Calculated properties

Task: estimate the r2SCAN result for H_O (one H on an O site) in amorphous Ga-Sn-Zn oxide with Ga:Sn:Zn = 1:2:4 (charge +1, with H bonded to Zn at 1.73 Å, Zn at 1.74 Å, and 2.67 Å from the nearest O) (remark: a learned potential made the glass; this method's wavenumbers just missed their lab check).
Answer: highest-frequency H vibrational mode (harmonic) 1230 cm^-1 and q_Bader(H) -0.45 e

Q: What does HSE06 on r2SCAN geometries give for an In atom (bonded to 5 O; 3.96 Å from the defect) at an O vacancy holding one H (charge +1; as H on metal; the missing O was bonded to 3 In and 1 Ga; nearest metals In at 2.3 Å, In at 2.4 Å, Ga at 2.4 Å, In at 2.5 Å and Ga at 2.8 Å) in amorphous In-Ga-Zn-O (In:Ga:Zn = 2:3:1) (remark: such values missed their lab check, which had only other elements; a learned potential made the glass)?
A: The quadrupole coupling constant C_Q of ¹¹⁵In is 200 MHz.

Task: estimate the r2SCAN result for the Fe-S pair (FeGa–SN) in wurtzite gallium nitride (P63mc) (in its lowest form at each charge) (remark: not checked against measurements).
Answer: lowest principal elastic dipole moment at charge 0 (positive sign: defect expands the lattice) 15.2 eV, middle principal value of the elastic dipole tensor Pij at q = 0 (positive = expands the crystal) 16.4 eV and largest principal value of the elastic dipole tensor in charge state 0 (positive for lattice expansion) 17.6 eV

Task: estimate the transition-state theory on RPBE with PBEsol's prefactor result for a single adatom of Zr at a step of type A (square microfacet) on Ti(0001) (remark: the same calculation in r2SCAN+rVV10 missed its lab check on barriers; the prefactor is assumed, and may be tenfold off).
Answer: kex,down per path (T = 25 °C) 680 s⁻¹, kex,down per path (T = 100 °C) 56000 s⁻¹, kex,down per path (T = 250 °C) 8.6e+06 s⁻¹ and kex,down per path (T = 400 °C) 1.4e+08 s⁻¹

Q: What does r2SCAN+rVV10 give for the band of the W-Cl stretch of Cl bonded to W (one mode per cell) at the reacting site after the step WCl5 → WCl4* + Cl* on clean Ru(0001) (1.0 nm² cell) (remark: other bonds also changed, which the equation doesn't show; the product may have lower forms)?
A: The bond length averaged over the stretching bonds is 2.319 Å and the interatomic force constant along the bond axis, from the Cartesian Hessian is 10.7 eV/Å².

Q: What does harmonic transition-state theory on r2SCAN+rVV10//rev-vdW-DF2 give for the dissociation of adsorbed Ta(NH3)Br5 to adsorbed TaBr5 and NH3 on N-terminated ε-TaN(10-11) (remark: the same calculation in rev-vdW-DF2 missed its lab check on barriers; the path may rise further; only an estimate, as no saddle converged; a reactant or product has no intact minimum; further bonds break past the saddle)?
A: The log10 of the forward rate coefficient in s⁻¹ at 200 °C is 11.5, the log10 of the forward rate coefficient in s⁻¹ at 300 °C is 11.7 and the log10 of the forward rate coefficient in s⁻¹ at 400 °C is 11.9.

Q: What does r2SCAN+rVV10//rev-vdW-DF2 give for the surface reaction RhH(CO)4_ads → Rh(CO)4_ads + H_ads on Rh(111) with 7.9 × 10¹⁴ cm⁻² of preadsorbed CO (1.01 nm² cell) (remark: the same calculation in rev-vdW-DF2 missed its lab check on clean surfaces' barriers; only an estimate, as no saddle converged; the slab's lower magnetic state isn't used)?
A: The transition-state energy relative to the gas-phase reactant is -3.19 eV.

Task: estimate the PBEsol on r2SCAN geometries result for Au on Nb's site in Nb2N (P-31m) (remark: not checked against measurements).
Answer: dissolution energy of Au with elemental bulk Au and Nb as reference states 3.28 eV

Task: estimate the r2SCAN+rVV10 result for a ZrN(110)/FE-Hf0.5Zr0.5O2(001) (Pca2_1)/ZrN(110) junction at zero bias (short circuit) (8 cation planes thick, ordered alloy, rock-salt ZrN strained to fit the film, abrupt single-domain model, polarization counted from cubic fluorite, at the interface that the polarization points away from) (remark: not checked against measurements; the electrode is strained by up to 6.4%; an electrode reconstructed; the film reconstructed here).
Answer: areal density of contacts between hafnium in the film and zirconium in the electrode 8.8 per nm², shortest contact distance between film Hf and electrode Zr atoms 3.19 Å and average Hf(film)–Zr(electrode) bond length 3.71 Å

Q: What does HSE06 on r2SCAN geometries give for an O atom (bonded to 2 Ga and 1 Zn at 1.86 to 2.09 Å) in Ga-Zn-O in the amorphous phase (Ga:Zn at. ratio 2:1) (defect-free, quenched sample 8) (remark: such values missed their lab check; a learned potential made the glass)?
A: The ¹⁷O quadrupolar coupling constant C_Q is 5.84 MHz.

Q: What does PBEsol ΔSCF on r2SCAN+rVV10 geometries give for an N atom (in C4H13N2OSn; bonded to 2 C and Sn) of the adsorbed product of the step O-Sn(NMe2)3* + H2O → O-Sn(NMe2)2(OH)* + HNMe2 (earlier: Sn(NMe2)4 binds at O-H and loses NMe2 as HNMe2) on (0001) face of wurtzite-structure ZnO after hydroxylation, carrying 5.6 OH bridges per nm² (coverage 0.92 per nm²) (remark: its lab check passed, but had no case like this; the slab has an unscreened polarization field; the slab's own field lowers the top's lines by roughly 0.2 eV against the substrate's; the product may have lower forms)?
A: The N 1s BE (vs. E_vac of the adsorbate-free surface, one-point calibration to experiment) is 401.30 eV.

Q: What does HSE06 give for V_Ga near the Al2SiO5/GaN(0001) interface (0.8 Å into the GaN from interface 1, the Ga face, (0001), of GaN against Al2SiO5, at a site bonded to 3 N + 1 O) (remark: one site in one model)?
A: The net magnetic moment (spin only) in charge state -2 is 1 μ_B, the minimum cross-vacancy O-N distance, q = -2 is 3.19 Å and the maximum Hirshfeld spin moment on a single atom (N), charge state -2 is 0.76 μ_B.